Computed values

C5H5NO3 in P-1 / r2SCAN+D3(BJ) (remark: doubtful) / conduction-band effective mass 3.07 m_0
LuMn2Si2 in I4/mmm / r²SCAN / atomic volume 15 Å³/atom
SrZnSi2O6 in R-3, with the lattice vectors of SrZnC2O6 / PBEsol+D3 / conduction-band effective mass 0.40 m_0
MnIrO4 in C2/m / MS-B86bl (remark: doubtful) / mean density of states in a window of roughly ±0.2 eV centred on EF 0.400 states/eV per atom / spin polarization ratio near the Fermi energy 63.87 % / maximum local spin moment 2.984 μB
C6H8N2O2 in P21/c / r2SCAN+D3(BJ) / conduction-band effective mass 2.61 m_0
BaPd2Zn5 in Immm / WC (remark: doubtful: it includes the strain energy of another functional's geometry) / E_form -0.3 eV per atom
Nb4FeIr3 in I4/mmm / SevenNet-0 (machine-learned potential) / atomic volume 16 Å³/atom
Lu2HfN2S2 in I4/mmm / r²SCAN (remark: doubtful: it includes the strain energy of another functional's geometry) / E_form -1.9 eV per atom
Y2PdAu3Ga4 in P-4m2, with the lattice vectors of Y2PdCu3Ga4 / optB88-vdW+SOC / mean density of states in a window of roughly ±0.2 eV centred on EF 0.442 states/eV per atom
Ag2CdGeS3Se in Cm / HSE06 / atomic volume 24 Å³/atom
AtBr2Cl in Cmc21 / rVV10 (remark: doubtful: it relaxed to a cell whose proportions differ from the given one's by over 8%) / conduction-band effective mass 0.48 m_0
TaTiSi4 in P2/c / r2SCAN+SOC / mean density of states in a window of roughly ±0.4 eV centred on EF 0.270 states/eV per atom
Hf2VS2Se4 in Cm, -1% biaxial strain in the (001) plane / rev-vdW-DF2 / mean density of states in a window of roughly ±0.2 eV centred on EF 0.468 states/eV per atom / spin polarization ratio near the Fermi energy 76.50 % / maximum local spin moment 1.127 μB / strain-induced change in total energy 1.669 meV/atom / half-trace of the in-plane stress tensor (compression negative) -1.258 GPa
MgSnO2 in Imma / GW (G0W0@r2SCAN) / computed Eg 2.8 eV
La2FeRhO6 in R-3 / PBEsol / net spin moment 0.5 μB per atom
Sr3Sb2O8 in R-3m, -1% isotropic strain within the (0001) plane / GLLB-SC / computed lowest direct bandgap 5.544 eV
La2GeBr2 in P-3m1, sheared by +1.12% between the [1-100] and [11-20] axes / LAK / hole effective mass mh* harmonically averaged over directions 0.974 m_0
PdTa2Ge2 in C2/m, on the lattice of NiTa2Ge2 / LDA / computed Eg 0.0 eV
Ba2ZnAl in Imm2, -1.5% biaxial strain in the (100) plane / optB88-vdW / half-trace of the in-plane stress tensor (compression negative) -0.943 GPa
Cs2Na2Mg4Sb3As in I4mm / PET-OMAD-S (machine-learned potential) / G_VRH 9.29 GPa / VRH-averaged elastic modulus E 23.69 GPa / elastic stiffness coefficient c11 42.51 GPa / elastic stiffness coefficient c12 13.42 GPa / elastic stiffness coefficient c13 9.52 GPa / elastic stiffness coefficient c33 19.87 GPa
CdSrSc4O8 in P-31m / PBEsol / conduction-band effective mass 0.50 m_0
Mg3Cu2Zn in Cmmm / TM / mean density of states in a window of roughly ±0.2 eV centred on EF 0.306 states/eV per atom
YWAs3 in P21/m / SCAN+rVV10 / atomic volume 30 Å³/atom
NaAlCr2O8 in C2/m / PBEsol / atomic volume 13 Å³/atom
Mn3NP in Cmcm, no spin / PBEsol / computed Eg 0.0 eV
TaNb3As4 in Cm / MACE-MPA-0 (machine-learned potential) / G_VRH 105.4 GPa / VRH-averaged elastic modulus E 265.8 GPa / VRH Poisson's ratio 0.261 / isotropic aggregate VP 6.010 km s⁻¹ / aggregate shear-wave velocity VS 3.418 km s⁻¹ / elastic-constant Debye temperature TD 435.9 K
In4B2N5As in P3m1 / LDA (remark: doubtful: it includes the strain energy of another functional's geometry) / E_form -0.1 eV per atom
NiCo6In in P4/mmm / LDA (remark: without LO-TO splitting) / ω_max(Γ) 285 cm⁻¹
Ti4CoAu8Al3 in P4/mmm, under 8 GPa / HSEsol / mean density of states in a window of roughly ±0.4 eV centred on EF 0.362 states/eV per atom / spin polarization ratio near the Fermi energy 15.21 % / maximum local spin moment 1.969 μB
epsilon-indium sulphide, +0.75% uniaxial deformation along [0001] / r2SCANh / computed lowest direct bandgap 1.823 eV [experiment: unstrained In2S3 (β, I41/amd): smallest direct gap 2.03 eV (300 K, optical)]
Cu4In3Bi in C2/c / MVS / computed Eg 0.0 eV
stannite Cu2CdSnS4 in I-42m / HSE06 / E_form -0.5 eV per atom